DFT (LDA) gives the (110) facet of cubic ScTiIrNi (F$\bar{4}$3m) (8.8 Å thick film) an electronic DOS in a window of about ±0.2 eV centered on the Fermi energy of 0.835 states/eV per atom.
DFT-HSE06 predicts that a neutral helium interstitial in rhombohedral TaBi$_6$O$_{12}$ (R$\bar{3}$) (38-atom supercell, elemental reference states) (remark: doubtful: it includes the strain energy of another functional's geometry) has an energy of formation of -0.43 eV.